tetragonal germania, Mo atom occupying a Ge lattice site (MoGe), charge +1, spin 1/2, about D2h symmetry, nucleus: O with 2 Ge at 1.91 to 1.92 Å and 1 Mo at 1.92 Å, 1.92 Å from the atom with the most spin, mean of 2 alike by r2SCAN on HSE06 geometries (remark: in a test radical the isotropic part was over 25% off the all-electron value) -> isotropic hyperfine interaction with the oxygen-17 nucleus 2.57 MHz, ¹⁷O anisotropic HFCC A_aniso (A∥ = A_iso + 2A_aniso) 1.30 MHz
alpha-Al2O3 (R-3c), Pd on Al's site, charge 0, spin 1/2, about C1 symmetry, nucleus: O with 4 Al at 1.83 to 2.01 Å, 4.24 Å from the atom with the most spin by HSE06 -> isotropic hyperfine interaction with the oxygen-17 nucleus -4.58 MHz, ¹⁷O anisotropic HFCC A_aniso (A∥ = A_iso + 2A_aniso) -1.23 MHz, e²qQ/h for ¹⁷O 2.19 MHz, ηQ 0.88, N↑ − N↓ in the atom's Voronoi cell 0.007 electrons, s-projected spin magnetization within the atom's PAW sphere 0.001 electrons
bixbyite indium(III) oxide (Ia-3), P atom occupying an O lattice site (PO), charge +2, spin 1/2, about C1 symmetry, nucleus: O with 1 P at 1.61 Å and 2 In at 2.25 to 2.26 Å, 1.61 Å from the atom with the most spin by DD-PBE0 on HSE06 geometries (remark: this charge is never the stable one) -> isotropic hyperfine interaction with the oxygen-17 nucleus -10.6 MHz, ¹⁷O anisotropic HFCC A_aniso (A∥ = A_iso + 2A_aniso) -18.5 MHz, e²qQ/h for ¹⁷O 6.30 MHz, N↑ − N↓ in the atom's Voronoi cell 0.103 electrons
HZO (Pc), pair made of a F atom occupying an O lattice site and a N atom occupying an O lattice site (FO–NO), polar orthorhombic phase, Hf and Zr in alternate (001) planes, charge -1, spin 1/2, on the O site with 1 Hf and 2 Zr at a mean 2.11 Å and the O site with 2 Hf and 2 Zr at a mean 2.19 Å, about C1 symmetry, nucleus: O with 2 Hf at 2.13 to 2.18 Å and 2 Zr at 2.14 to 2.18 Å, 2.18 Å from the atom with the most spin by DD-PBE0 on HSE06 geometries -> isotropic hyperfine interaction with the oxygen-17 nucleus -1.96 MHz, ¹⁷O anisotropic HFCC A_aniso (A∥ = A_iso + 2A_aniso) -6.55 MHz, e²qQ/h for ¹⁷O -0.79 MHz, N↑ − N↓ in the atom's Voronoi cell 0.080 electrons
monoclinic hafnia (P2_1/c), pair made of a C atom occupying an O lattice site and a La atom occupying a Hf lattice site (CO–LaHf), charge -2, spin 1/2, on the O site with 4 Hf at a mean 2.20 Å, about C1 symmetry, nucleus: O with 3 Hf at 2.03 to 2.10 Å, 2.84 Å from the atom with the most spin by DD-PBE0 on HSE06 geometries -> isotropic hyperfine interaction with the oxygen-17 nucleus -5.97 MHz, ¹⁷O anisotropic HFCC A_aniso (A∥ = A_iso + 2A_aniso) -2.10 MHz, e²qQ/h for ¹⁷O -0.71 MHz, N↑ − N↓ in the atom's Voronoi cell 0.015 electrons
rutile TiO2 (P42/mnm), vanadium (V, which isn't a vacancy) on Ti's site, charge -1, spin 1, about D2h symmetry, nucleus: O with 2 Ti at 1.91 to 1.93 Å and 1 V at 2.00 Å, 2.0 Å from the atom with the most spin, mean of 2 alike by DD-PBE0 on HSE06 geometries -> isotropic hyperfine interaction with the oxygen-17 nucleus 2.80 MHz, ¹⁷O anisotropic HFCC A_aniso (A∥ = A_iso + 2A_aniso) 1.07 MHz, e²qQ/h for ¹⁷O -1.50 MHz, N↑ − N↓ in the atom's Voronoi cell 0.005 electrons
monoclinic zirconium dioxide (P2_1/c), pair made of a Hf atom occupying a Zr lattice site and an O interstitial (Hf_Zr–O_i), charge -1, spin 1/2, about C1 symmetry, nucleus: O with 1 O at 2.04 Å, 1 Hf at 2.08 Å and 2 Zr at 2.15 to 2.21 Å, 2.04 Å from the atom with the most spin by DD-PBE0 on HSE06 geometries (remark: this charge is never the stable one) -> isotropic hyperfine interaction with the oxygen-17 nucleus -50.7 MHz, ¹⁷O anisotropic HFCC A_aniso (A∥ = A_iso + 2A_aniso) -64.1 MHz, e²qQ/h for ¹⁷O -4.07 MHz, N↑ − N↓ in the atom's Voronoi cell 0.382 electrons
bixbyite yttria, Co atom occupying an Y lattice site (CoY), charge +2, spin 3, on the Y site with 6 O at a mean 2.28 Å, about C1 symmetry, nucleus: O with 1 Co at 1.84 Å and 3 Y at 2.45 to 2.64 Å, 1.84 Å from the atom with the most spin by PBEsol on HSE06 geometries (remark: a lower, rearranged state exists) -> isotropic hyperfine interaction with the oxygen-17 nucleus -10.7 MHz, ¹⁷O anisotropic HFCC A_aniso (A∥ = A_iso + 2A_aniso) 2.12 MHz, e²qQ/h for ¹⁷O -2.04 MHz, N↑ − N↓ in the atom's Voronoi cell 0.546 electrons
ZrSiO4 (I41/amd), La on Zr's site next to a vacancy of O, charge -2, spin 1/2, about Cs symmetry, nucleus: O with 1 Si at 1.69 Å and 2 Zr at 2.11 to 2.32 Å, 2.32 Å from the atom with the most spin by PBEsol on HSE06 geometries -> isotropic hyperfine interaction with the oxygen-17 nucleus 5.36 MHz, ¹⁷O anisotropic HFCC A_aniso (A∥ = A_iso + 2A_aniso) 0.70 MHz, e²qQ/h for ¹⁷O -2.06 MHz, N↑ − N↓ in the atom's Voronoi cell 0.007 electrons
periclase (magnesia), pair made of a Li atom occupying a Mg lattice site and a Na atom occupying a Mg lattice site (LiMg–NaMg), charge -1, spin 1/2, about Cs symmetry, nucleus: O with 4 Mg at 2.00 to 2.05 Å, 1 Li at 2.11 Å and 1 Na at 2.20 Å, 3.27 Å from the atom with the most spin by PBEsol on HSE06 geometries (remark: HSE06, which gave the structure, may spread the hole too far) -> isotropic hyperfine interaction with the oxygen-17 nucleus -2.82 MHz, ¹⁷O anisotropic HFCC A_aniso (A∥ = A_iso + 2A_aniso) -11.5 MHz, e²qQ/h for ¹⁷O 0.97 MHz, N↑ − N↓ in the atom's Voronoi cell 0.076 electrons
rutile stannic oxide (P4_2/mnm), Hg atom occupying a Sn lattice site (HgSn), charge -1, spin 1/2, about C2h symmetry, nucleus: O with 2 Sn at 2.03 Å and 1 Hg at 2.14 Å, 2.14 Å from the atom with the most spin, mean of 2 alike by PBEsol on HSE06 geometries -> isotropic hyperfine interaction with the oxygen-17 nucleus -62.9 MHz, ¹⁷O anisotropic HFCC A_aniso (A∥ = A_iso + 2A_aniso) -22.8 MHz, e²qQ/h for ¹⁷O 7.85 MHz, N↑ − N↓ in the atom's Voronoi cell 0.145 electrons
hexagonal La2O3 (P-3m1), Zr on La's site next to a vacancy of O, charge +2, spin 1/2, on the O site with 4 La at a mean 2.39 Å, about C3v symmetry, nucleus: O with 6 La at 2.59 to 2.82 Å, 2.59 Å from the atom with the most spin, mean of 3 alike by HSE06 -> isotropic hyperfine interaction with the oxygen-17 nucleus -6.14 MHz, ¹⁷O anisotropic HFCC A_aniso (A∥ = A_iso + 2A_aniso) -0.83 MHz, e²qQ/h for ¹⁷O 0.59 MHz, ηQ 0.14, N↑ − N↓ in the atom's Voronoi cell 0.008 electrons, s-projected spin magnetization within the atom's PAW sphere 0.001 electrons
beta-gallium(III) oxide, pair made of an Al atom occupying a Ga lattice site and a Li atom occupying a Ga lattice site (AlGa–LiGa), charge +1, spin 3/2, on the Ga site with 4 O at a mean 1.84 Å and the Ga site with 6 O at a mean 2.00 Å, about C1 symmetry, nucleus: O with 2 Ga at 1.90 to 2.01 Å and 1 Li at 1.92 Å, 2.97 Å from the atom with the most spin by HSE06 (remark: the ground state is unsure) -> isotropic hyperfine interaction with the oxygen-17 nucleus -20.4 MHz, ¹⁷O anisotropic HFCC A_aniso (A∥ = A_iso + 2A_aniso) -41.7 MHz, e²qQ/h for ¹⁷O -12.3 MHz, ηQ 0.52, N↑ − N↓ in the atom's Voronoi cell 0.819 electrons, s-projected spin magnetization within the atom's PAW sphere 0.014 electrons
tetragonal STO (I4/mcm), Ir atom occupying a Ti lattice site (IrTi), charge +2, spin 3/2, about C1 symmetry, nucleus: O with 2 Ti at 1.87 to 2.05 Å and 2 Sr at 2.67 to 2.69 Å, 4.28 Å from the atom with the most spin, mean of 2 alike by r2SCAN on HSE06 geometries (remark: some of the distortion may be the host's own; in a test radical the isotropic part was over 25% off the all-electron value) -> isotropic hyperfine interaction with the oxygen-17 nucleus -0.70 MHz, ¹⁷O anisotropic HFCC A_aniso (A∥ = A_iso + 2A_aniso) -0.75 MHz
hafnon (hafnium orthosilicate), Ge atom occupying a Hf lattice site (GeHf), charge +1, spin 1/2, about C1 symmetry, nucleus: O with 1 Si at 1.61 Å and 2 Hf at 2.11 to 2.24 Å, 2.61 Å from the atom with the most spin by HSE06 -> isotropic hyperfine interaction with the oxygen-17 nucleus -2.64 MHz, ¹⁷O anisotropic HFCC A_aniso (A∥ = A_iso + 2A_aniso) -7.85 MHz, e²qQ/h for ¹⁷O -2.31 MHz, ηQ 0.73, N↑ − N↓ in the atom's Voronoi cell 0.042 electrons, s-projected spin magnetization within the atom's PAW sphere 0.001 electrons
alpha-quartz SiO2 (P3221), Hf on Si's site next to P on Si's site, charge 0, spin 1/2, about C1 symmetry, nucleus: O with 1 P at 1.58 Å and 1 Hf at 1.98 Å, 1.58 Å from the atom with the most spin by HSE06 (remark: this charge is never the stable one) -> isotropic hyperfine interaction with the oxygen-17 nucleus -11.4 MHz, ¹⁷O anisotropic HFCC A_aniso (A∥ = A_iso + 2A_aniso) -3.28 MHz, e²qQ/h for ¹⁷O -5.55 MHz, ηQ 0.30, N↑ − N↓ in the atom's Voronoi cell 0.018 electrons, s-projected spin magnetization within the atom's PAW sphere 0.001 electrons